Computed values

Mg5TiZr4 [P4/mmm], (001)-plane biaxial strain: +2%, cell clamped out of plane by HSE12 → computed band gap 0.0 eV
AlAsIn2P2 [P3m1], biaxially strained by -0.8% in the (0001) plane by r2SCANh → computed smallest direct gap 1.580 eV
Nb4CoNi3Si4 [Pm] by DFT-PBEsol → density of states within about 0.4 eV of the Fermi level 0.610 states/eV per atom
PtRh2Sc3 [P4/mmm] by DFT-HSE06 → energy of formation -1.3 eV/atom
C4H12Si [Pnma], at 6 GPa by rVV10 → mean electron mass 0.62 m_e
Ag3MgNi3Sc5 [Imm2] by HSE12s → computed band gap 0.0 eV
HfSiO4 [F-43m] by DFT-r2SCAN → computed smallest direct gap 5.351 eV
BrO4Y3 [P4/mmm] by DFT-PBEsol → computed smallest direct gap 1.991 eV